Computed values

RPBE on rescaled PBEsol geometries gives the type-B ledge (close-packed, with a triangular microfacet as its riser) on the (111)-oriented surface of Ir (Fm-3m) (single-layer height, without reconstruction) (remark: the same calculation in r2SCAN+rVV10 missed its lab check) an isolated-step energy per unit length (extrapolated from terrace widths of 5.5 to 14.9 Å) of 185.4 meV/Å.
r²SCAN+rVV10 on rescaled PBEsol geometries gives the step edge parallel to [0-11] (vicinal tilt toward (100)) between (211) terraces of Mo (Im-3m) (single-layer height, without reconstruction) (remark: this method missed its lab check; depends on the convention for the terraces' area, here their perpendicular projection) an isolated-step energy per unit length (extrapolated from terrace widths of 4.5 to 15.4 Å) of 114.7 meV/Å.
r²SCAN+rVV10 on rescaled PBEsol geometries gives the open step edge parallel to [1-100] between (0001) terraces of Ru (P63/mmc) (single-layer height, without reconstruction) (remark: this method missed its lab check; run without spin, though a magnetic state lies lower) an isolated-step energy per unit length (extrapolated from terrace widths of 4.0 to 9.4 Å) of 256.7 meV/Å.
LDA on rescaled PBEsol geometries predicts that the type-B ledge (close-packed, with a triangular microfacet as its riser) on the (111)-oriented surface of Cu (Fm-3m) (single-layer height, without reconstruction) (remark: the same calculation in r2SCAN+rVV10 missed its lab check) has an isolated-step energy per unit length (extrapolated from terrace widths of 5.1 to 13.8 Å) of 126.9 meV/Å.